DFT results

Q: What does r2SCAN give for Zn substituting for Al in GaAlO3 (R32) (12.5% Zn)?
A: The net magnetic moment of the simulation cell (spin only) is 1 Bohr magnetons and the maximum local spin moment is 0.114 Bohr magnetons.

Task: estimate the revPBE+D3 result for a sheet of beta-InSe (P63/mmc) (2 layers).
Answer: IP 5.59 eV

Task: estimate the PET-MAD-S 1.6 (machine-learned potential) result for the (010) surface of alpha-lead(II) fluoride (Pnma) (7.7 Å thick film).
Answer: specific surface energy 0.34 J m-2

Task: estimate the PBE result for the (10-10) surface of Mg2PtSi (P63/mmc) (3.7 Å film).
Answer: work function Φ 3.01 eV

Task: estimate the r2SCAN result for the neutral V(In) defect in AlInCTe (R3m) (calculated in a cell of 28 atoms).
Answer: density of states within about 0.4 eV of the Fermi energy 0.210 states/eV per atom

Task: estimate the PBEsol result for the (010) surface of diruthenium phosphide (Pnma) (7.7 Å thick film).
Answer: density of states within about 0.2 eV of the Fermi energy 1.099 states/eV per atom

Q: What does r2SCAN give for GaAlNP (R3m)?
A: The E_form is -0.60 eV atom⁻¹.

Q: What does PBEsol give for AlBN2 (Cm)?
A: The ρ is 3.372 g/cm³, the mean nearest-neighbour (NN) spacing is 1.662 Å, the a is 10.43 Å, the unit-cell parameter b is 2.821 Å, the lattice parameter c is 4.975 Å and the β (conventional cell) is 117.7 degrees.

Q: What does PBEsol give for the (001) surface of δ-hafnium nitride (9.1 Å thick film)?
A: The work function Φ is 1.97 eV.
Experiment gives HfN (Fm-3m) a work function of 3.7 eV.

Q: What does PBE give for a film, in (111) orientation, of intermetallic Sc3In (t ≈ 8 Å, outermost In atoms replaced with Cd)?
A: The computed band gap is 0.00 eV.

Q: What does r2SCAN give for the Cd(As) defect in a sheet of arsenic triiodide (substituted fraction x = 1/8)?
A: The work function Φ is 6.34 eV.

Q: What does rev-vdW-DF2 give for a sheet of CdNiTiTe4 (R3m) (2 layers)?
A: The computed band gap is 0.00 eV.